First-principles data

| Crystal | Space group | System | Method | Result |
|---|---|---|---|---|
| orthorhombic Cd2ZnSeTe2 (010) surface | Cmc2_1 | d_slab = 7.6 Å | HSE | mean distance to the nearest neighbour 2.567 Å; distance between the film's outermost nuclei 5.641 Å; shortest distance between two atoms 2.341 Å |
| triclinic In2Al4N3P3 | P1 | Sn replacing In (Sn(In)) (site 1 of 2), 1 out of 4 | r²SCAN | lattice constant a 3.553 Å; lattice constant b 6.078 Å; lattice constant c 9.430 Å; mean distance from the doped site to its 4 nearest neighbours 2.332 Å; change in volume per atom 0.684 % |
| LuHCl | - | nanosheet | HSE | work function 2.86 eV |
| monoclinic BaSeAsPO8 | Cm | - | sX-LDA | mean electron effective mass 0.81 m_e |
| TiSb2P2 | Amm2 | - | r²SCAN | volume 21.6 Å³/atom |
| Sn2LaBi3Pb2O12 | R3 | - | GGA-PBEsol | mean electron effective mass 1.11 m_e |
| tetragonal GeSi3 | P-4m2 | P replacing Si (P(Si)) (site 3 of 4), 1 out of 24 | GGA-PBEsol | substitution energy 0.13 eV |
| tetragonal Ti4CuAl | P4/mmm | neutral Ti antisite on the Cu site (Ti(Cu)), 24-site supercell | GGA-PBEsol | density of states within about 0.4 eV of the Fermi level 1.087 states/eV per atom |
| Nb2Co3Sn | - | (10-10) surface slab, with a thickness of about 9 Å, orientation given in the ordered crystal's own axes | GGA-PBEsol | lattice constant a 4.977 Å; lattice constant b 7.768 Å; mean distance to the nearest neighbour 2.371 Å; height between the outermost atoms 7.364 Å |
| monoclinic Ca8PtIn2 | C2/m | - | AM05 | calculated band gap 0.00 eV |
| tetragonal CaHfIr (100) surface | P4/nmm | d_slab = 11.2 Å | r²SCAN | surface energy 1.31 J/m2 |
| MnSi2 | - | (001) film, about 15 Å thick, with Ge for the outermost Si | r²SCAN | density of states within about 0.2 eV of the Fermi level 0.420 states/eV per atom; spin polarisation near the Fermi level -39.09 %; largest spin moment on one atom 2.458 μB |